When Li4NI (R-3m, no. 166) is calculated with HSE06 hybrid DFT, the calculated E_gap is 2.67 eV.
When Ba4AsBrCl4 (Cm) is calculated with HSE06 hybrid DFT, the calculated E_gap is 2.33 eV.
We ran HSE03 on ordered GdMnSi2.5Ge0.5 (Amm2, no. 38) and found that its calculated E_gap is 0.00 eV.
We ran M11 on Rb2CdO2 (I4/mmm) and found that its calculated E_gap is 7.79 eV.
When VZn3 (Pm-3m) is calculated with HSE06 hybrid DFT, the calculated E_gap is 0.00 eV.
We ran CAM-B3LYP on BeAg2TiSe4 (I-4, no. 82) (at a pressure of 1 GPa) and found that its calculated E_gap is 4.76 eV.
We ran HSE06 hybrid DFT on Ag2HgGeSe2Te2 (Fmm2, no. 42) (-3% [100] uniaxial strain) and found that its calculated E_gap is 0.22 eV.
When CsKPdC2 (P3m1, no. 156) (same cell size and shape as RbKPdC2) is calculated with HSE06 hybrid DFT, the calculated E_gap is 2.66 eV.